Simulation summary

| Crystal | System | Method | Remark | Result |
|---|---|---|---|---|
| polar orthorhombic (Pca21) HfO2 with Ni on 9.38% of the cation sites and compensating vacancies on 4.69% of the O sites | stress-free, one quasi-random Hf29Ni3O61 cell, lowest unconstrained path found for polarization reversal in 32 formula units | r²SCAN+rVV10 | - | average volume per cation in the transition-state structure 32.86 Å^3; calculated VBM–CBM gap (at the transition state) 1.47 eV |
| wurtzite ZnO doped with 16.7% Mg on the cation sites | (0001) film at 0% biaxial strain, one quasi-random Zn40Mg8O48 cell, uniform polarization reversal through the layered hexagonal structure | r²SCAN+rVV10 | - | average volume per cation in the transition-state structure 21.57 Å^3; c/a ratio at the transition state 1.476; calculated VBM–CBM gap (at the transition state) 1.89 eV |
| wurtzite Al0.75Sc0.25N with In on 2.08% of the cation sites | stress-free, one quasi-random Al35Sc12InN48 cell, lowest unconstrained path found for polarization reversal in 48 formula units | r²SCAN+rVV10 | - | average volume per cation in the transition-state structure 22.89 Å^3; c/a ratio at the transition state 1.538; calculated VBM–CBM gap (at the transition state) 3.36 eV |
| wurtzite ZnO doped with 8.33% Mg on the cation sites | stress-free, one quasi-random Zn44Mg4O48 cell, uniform polarization reversal through the layered hexagonal structure | r²SCAN+rVV10 | - | average volume per cation in the transition-state structure 22.36 Å^3; c/a ratio at the transition state 1.294; calculated VBM–CBM gap (at the transition state) 1.54 eV |
| tetragonal (P42/nmc) ZrO<sub>2</sub> doped with 12.5 at.% Ti (cation basis) | clamped to the polar phase's (111) plane at +2% biaxial strain, in its own lowest orientation, one quasi-random Zr28Ti4O64 cell | r²SCAN+rVV10 | the tetragonal cell is distorted, and is tetragonal only on average | V/N<sub>cation</sub> 33.97 Å^3; average in-plane stress (positive = tensile, negative = compressive) 1.8 GPa |
| polar orthorhombic (Pca21) Hf0.5Zr0.5O2 with Ti on 6.25% of the cation sites | (111) film at -2% biaxial strain, one quasi-random Hf15Zr15Ti2O64 cell, uniform polarization reversal with the polar and spacer layers swapping roles | r²SCAN+rVV10 | - | average volume per cation in the transition-state structure 33.16 Å^3; calculated VBM–CBM gap (at the transition state) 3.47 eV |
| wurtzite AlN co-doped with In (4.17% of cation sites) and Lu (4.17% of cation sites) | stress-free, one quasi-random Al44In2Lu2N48 cell | r²SCAN+rVV10 | - | V/N<sub>cation</sub> 21.54 Å^3; lattice parameter ratio c/a 1.596; u<sub>avg</sub> (wurtzite internal parameter) 0.3826 |
| wurtzite GaN in which Mg replaces 8.33% of the cations and O replaces 8.33% of the anions | stress-free, one quasi-random Ga44Mg4N44O4 cell, uniform polarization reversal through the layered hexagonal structure | r²SCAN+rVV10 | - | average volume per cation in the transition-state structure 22.19 Å^3; c/a ratio at the transition state 1.399; calculated VBM–CBM gap (at the transition state) 1.92 eV |
| polar orthorhombic (Pca21) Hf0.5Zr0.5O2 with Nb on 12.5% of the cation sites and N on 6.25% of the anion sites | stress-free, one quasi-random Hf14Zr14Nb4O60N4 cell | r²SCAN+rVV10 | - | V/N<sub>cation</sub> 33.25 Å^3; mean polar shift of the anions from ideal fluorite positions 0.287 angstrom |
| wurtzite AlN doped with 33.3% In on the cation sites | (0001) film at +1% biaxial strain, one quasi-random Al32In16N48 cell, lowest unconstrained path found for polarization reversal in 48 formula units | r²SCAN+rVV10 | - | average volume per cation in the transition-state structure 24.57 Å^3; c/a ratio at the transition state 1.617; calculated VBM–CBM gap (at the transition state) 2.09 eV |
| polar orthorhombic (Pca21) Hf0.5Zr0.5O2 with Y on 6.25% of the cation sites and compensating vacancies on 1.56% of the O sites | (111) film at +1% biaxial strain, one quasi-random Hf15Zr15Y2O63 cell, uniform polarization reversal through the tetragonal structure | r²SCAN+rVV10 | - | average volume per cation in the transition-state structure 34.04 Å^3; calculated VBM–CBM gap (at the transition state) 4.19 eV |
| polar orthorhombic (Pca21) ZrO2 with Ba on 3.12% of the cation sites and compensating vacancies on 1.56% of the O sites | stress-free, one quasi-random Zr31BaO63 cell, uniform polarization reversal with oxygen crossing the cation planes, through Pbcm | r²SCAN+rVV10 | - | average volume per cation in the transition-state structure 33.46 Å^3; calculated VBM–CBM gap (at the transition state) 3.91 eV |
| wurtzite AlN doped with 16.7% In on the cation sites | (0001) film at +1% biaxial strain, one quasi-random Al40In8N48 cell, lowest unconstrained path found for polarization reversal in 48 formula units | r²SCAN+rVV10 | - | average volume per cation in the transition-state structure 22.79 Å^3; c/a ratio at the transition state 1.600; calculated VBM–CBM gap (at the transition state) 3.05 eV |
| wurtzite GaN with 25% Sc on the cation sublattice, the Sc atoms filling neighboring basal planes in turn | stress-free, Ga36Sc12N48 cell | r²SCAN+rVV10 | - | V/N<sub>cation</sub> 24.11 Å^3; lattice parameter ratio c/a 1.620; u<sub>avg</sub> (wurtzite internal parameter) 0.3790 |
| polar orthorhombic Hf<sub>0.5</sub>Zr<sub>0.5</sub>O<sub>2</sub> (space group 29) with a cation-site Ce fraction of 6.25% | (111) film at -3% biaxial strain, one quasi-random Hf15Zr15Ce2O64 cell | r²SCAN+rVV10 | - | V/N<sub>cation</sub> 32.88 Å^3; mean polar shift of the anions from ideal fluorite positions 0.289 angstrom; average in-plane stress (positive = tensile, negative = compressive) -12.9 GPa |
| rock-salt GaN co-doped with 16.7 at.% Zn and 8.33 at.% Nb (cation basis) | stress-free, one quasi-random Ga36Zn8Nb4N48 cell | r²SCAN+rVV10 | - | V/N<sub>cation</sub> 19.34 Å^3 |